| formula | space group | system | theory | largest local magnetic moment (spin contribution) [Bohr magnetons] |
|---|---|---|---|---|
| lithium hexachloroiridate(IV) (Li2IrCl6) | R-3 | two-dimensional (2D) nanosheet, 1 monolayer | HSE06 | 0.682 |
| NpS2 | P4/nmm | - | HISS | 3.594 |